* Mg₃SSeTe [P3m1]: r²SCAN (remark: without LO-TO splitting) highest phonon wavenumber at q = 0 (without LO–TO splitting) 375 cm⁻¹
* MoReS$_{4}$, free-standing 2D crystal, +1% uniaxial strain along a shortest lattice vector: GGA-PBEsol (remark: without LO-TO splitting) highest phonon wavenumber at q = 0 (without LO–TO splitting) 412 cm⁻¹